DFT results

We ran r2SCAN+rVV10 on trigonal antimony(III) telluride (Sb<sub>2</sub>Te<sub>3</sub>) [P-3m1, No. 164] (temperature: 300) and found that its lattice contribution to the thermal conductivity at 300 K, maximized over direction (Boltzmann equation, r2SCAN functional) is 2.27 W/m·K, its r2SCAN-BTE orientationally averaged lattice thermal conductivity at 300 K in the isotopically pure limit is 1.70 W/m·K, its four-phonon scattering fraction for heat-carrying modes at 300 K from the Boltzmann transport equation with r2SCAN is 8.6 %, its Λ<sub>50</sub> at 300 K (phonon BTE, r2SCAN) is 19.8 nm, its κ<sub>lat</sub> along the a axis at 300 K from the phonon Boltzmann equation in r2SCAN is 2.27 W/m·K and its lattice contribution to the thermal conductivity along b at 300 K (Boltzmann transport, r2SCAN meta-GGA) is 2.27 W/m·K. Experiment gives Sb2Te3 (R-3m) a thermal conductivity of 4 W/(m K) (in the basal plane, bulk, approximate).
We ran DFT-r2SCAN on BaGe2O5 [Cmce] and found that its Λ<sub>50</sub> at 300 K (phonon BTE, r2SCAN) is 35.7 nm and its four-phonon scattering fraction for heat-carrying modes at 300 K from the Boltzmann transport equation with r2SCAN is 5.0 %.
When rhombohedral ZrBiYO<sub>5</sub> [R3m, No. 160] is calculated with r2SCAN+rVV10, the net magnetic moment μ is 0.00 μ_B/atom.
We ran DFT-HSE06 on hexagonal hafnium dichloride (HfCl<sub>2</sub>) [P6<sub>3</sub>/mmc, No. 194] and found that its theoretical minimum vertical gap between the valence and conduction bands is 2.26 eV.
We ran DFT-r2SCAN on UNbO5 [Pbcm] and found that its enthalpy of formation is -3.22 eV atom⁻¹.
We ran DFT-r2SCAN on monoclinic TaTi<sub>2</sub>HfN<sub>4</sub> [C2/m, No. 12] and found that its shear modulus G is 192 GPa and its E-modulus is 474 GPa.
When NbRu [P4/mmm] is calculated with DFT-r2SCAN, the net magnetic moment μ is 0.21 μ_B/atom.
When rock-salt CaSe [Fm-3m] is calculated with DFT-r2SCAN, the ρ<sub>calc</sub> is 3.79 g/cm³, the signed distance to the hull of all other phases (positive above) is -388 meV/atom and the E<sub>coh</sub> is 4.64 eV atom⁻¹. Experimentally, it has a density of 3.82 g/cm³ and a cohesive energy of 185 kcal/mol.
We ran DFT-PBEsol on Co3IrGa4 [Im-3m] (remark: the magnetic order is undecided) and found that its largest site-resolved magnetic moment is 0.18 μB, its net magnetization is 0.06 T, its abs(P(E<sub>F</sub>)) is 28 % and its energy gain of the FM state over the most stable alternative spin configuration is 0.0 meV per magnetic atom.
When tetragonal ZnRb<sub>2</sub>SiTe<sub>4</sub> [I-42m, No. 121] is calculated with DFT-HSE06, the mean atomic volume is 34.9 Å3/atom.
When orthorhombic AlSiCN [Pmn2<sub>1</sub>, No. 31] is calculated with DFT-r2SCAN, the enthalpy of formation is -0.91 eV atom⁻¹.
When the (111) surface of Nb6IrSi [Pmna] is calculated with DFT-r2SCAN, the surface formation energy is 2.66 J/m².
When orthorhombic Re<sub>2</sub>KCs<sub>3</sub>N<sub>6</sub> [Cmc2<sub>1</sub>, No. 36] is calculated with DFT-r2SCAN, the shear modulus G is 14 GPa and the E-modulus is 36 GPa.
When WBe2 [P63/mmc] is calculated with DFT-r2SCAN, the ρ<sub>calc</sub> is 10.76 g/cm³, the signed distance to the hull of all other phases (positive above) is -100 meV/atom, the E<sub>coh</sub> is 5.51 eV atom⁻¹ and the DOS at E<sub>F</sub> is 0.12 per eV per atom.
When the (010) surface of ZnIn4ON4 [Cmc21] is calculated with r2SCAN+rVV10, the surface formation energy is 1.54 J/m².
We ran PBEsol, quasi-harmonic to first order on BaSrF4 [P4/mmm] and found that its mean linear thermal expansivity at 300 K calculated with the PBEsol functional is 20.7 ppm/K, its average Grüneisen parameter at 300 K (PBEsol) is 1.84 and its isochoric thermal pressure coefficient at 300 K calculated with the PBEsol functional is 3.98 MPa/K.